First-principles data

crystal & symmetry & functional & net magnetic moment [μB per atom] \\
\hline
rhombohedral ordered KSn0.5Ge0.5Br3 & No. 146 & r²SCAN+rVV10 & 0.00 \\
Li4TlTe3 & P4/mmm & r²SCAN & 0.00 \\